Within vdW-DF-cx, PdGeO2 (R-3m) (-2.4% biaxial strain in the (0001) plane) is found to have a mean density of states in a window of roughly ±0.2 eV centred on EF of 0.676 states/eV per atom and a ⟨vF⟩ of 2.206 10⁵ m/s.
TaWSSe3 (P3m1) (-0.75% biaxial strain in the (0001) plane) was studied in r2SCAN+rVV10, where its mean density of states in a window of roughly ±0.2 eV centred on EF equals 0.406 states/eV per atom, its strain energy equals 1.839 meV/atom and its mean in-plane normal stress in the tension-positive convention equals -1.835 GPa.